## Mn2CrOsO6 in R3
r2SCAN+U results
density: 7.00 g/cm³
energy above competing phases: 56 meV/atom

## MgSc3B2O4 in R3m
PBE results
density: 3.43 g/cm³
energy above competing phases: 195 meV/atom
cohesive energy: 6.25 eV/atom
states at Fermi level: 0.14 per eV per atom

## trisilver tetroxide (Ag3O4) in Fm-3m
r2SCAN results
density: 5.64 g/cm³
energy above competing phases: 183 meV/atom
cohesive energy: 2.81 eV/atom
states at Fermi level: 0.61 per eV per atom

## YCuAl in P-62m
r2SCAN results
density: 5.22 g/cm³
energy above competing phases: -64 meV/atom
cohesive energy: 4.35 eV/atom
states at Fermi level: 0.60 per eV per atom